Calculated properties

* Mo2HgCaO8 (space group I-4): r²SCAN+rVV10 density 6.07 g/cm³, energy above competing phases 14 meV/atom, cohesive energy 5.32 eV/atom